DFT results

compound	symmetry	case	method	remark	energy to give off solid Sb [eV per Sb atom]
RaBa2Sb2	P-3m1	species: Sb, start: crystal	DFT (r2SCAN)	the crystal is unstable	2.35